DFT results

## Pr2MgNiO6 (R-3, No. 148), element: Ni
PBEsol, harmonic results
softest optical mode frequency at q = 0 in GGA-PBEsol (negative if unstable): 78 cm^-1
highest Γ-point phonon frequency without LO-TO splitting (PBEsol): 692 cm^-1
PBEsol frequency of the softest cell-doubling mode (negative values denote imaginary modes): 73 cm^-1
largest imaginary phonon frequency from PBEsol (shown as negative, 0 if none): 0 cm^-1
PBEsol highest phonon frequency ω_max: 708 cm^-1
average phonon frequency (PBEsol): 349 cm^-1

## LaHfO2N (Pnma, No. 62)
PBEsol, harmonic results
softest optical mode frequency at q = 0 in GGA-PBEsol (negative if unstable): 70 cm^-1
highest Γ-point phonon frequency without LO-TO splitting (PBEsol): 778 cm^-1
PBEsol frequency of the softest cell-doubling mode (negative values denote imaginary modes): 54 cm^-1
largest imaginary phonon frequency from PBEsol (shown as negative, 0 if none): 0 cm^-1
PBEsol highest phonon frequency ω_max: 778 cm^-1
average phonon frequency (PBEsol): 299 cm^-1

## YPdGa6 (P4/mmm, No. 123), element: Y
PBEsol, harmonic results
softest optical mode frequency at q = 0 in GGA-PBEsol (negative if unstable): 38 cm^-1
highest Γ-point phonon frequency without LO-TO splitting (PBEsol): 280 cm^-1
PBEsol frequency of the softest cell-doubling mode (negative values denote imaginary modes): -36 cm^-1
largest imaginary phonon frequency from PBEsol (shown as negative, 0 if none): -36 cm^-1
PBEsol highest phonon frequency ω_max: 288 cm^-1

## Fr2CsH3 (P-3m1, No. 164), element: H
PBEsol, harmonic results
softest optical mode frequency at q = 0 in GGA-PBEsol (negative if unstable): 54 cm^-1
highest Γ-point phonon frequency without LO-TO splitting (PBEsol): 482 cm^-1
PBEsol frequency of the softest cell-doubling mode (negative values denote imaginary modes): 7 cm^-1
largest imaginary phonon frequency from PBEsol (shown as negative, 0 if none): 0 cm^-1
PBEsol highest phonon frequency ω_max: 672 cm^-1
average phonon frequency (PBEsol): 253 cm^-1

## La2CuSbS5 (Pnma)
PBEsol, harmonic results
softest optical mode frequency at q = 0 in GGA-PBEsol (negative if unstable): -5 cm^-1
highest Γ-point phonon frequency without LO-TO splitting (PBEsol): 338 cm^-1
PBEsol frequency of the softest cell-doubling mode (negative values denote imaginary modes): 10 cm^-1
PBEsol highest phonon frequency ω_max: 342 cm^-1

## MgO2 (Pa-3)
PBEsol, harmonic results
softest optical mode frequency at q = 0 in GGA-PBEsol (negative if unstable): 216 cm^-1
highest Γ-point phonon frequency without LO-TO splitting (PBEsol): 903 cm^-1
PBEsol frequency of the softest cell-doubling mode (negative values denote imaginary modes): 156 cm^-1
largest imaginary phonon frequency from PBEsol (shown as negative, 0 if none): 0 cm^-1
PBEsol highest phonon frequency ω_max: 903 cm^-1
average phonon frequency (PBEsol): 414 cm^-1